First-principles data

CsCuSe₄ (P2₁2₁2₁, orthorhombic); r2SCAN; density 4.69 g/cc; energy relative to the most stable decomposition products -6 meV atom⁻¹; E_coh 2.96 eV per atom